First-principles data

## (100)-oriented marcasite-type CuSe2 surface, 5.0 Å thick film
optB88-vdW results
remark: doubtful: it includes the strain energy of another functional's geometry
surface formation energy: 0.53 J m-2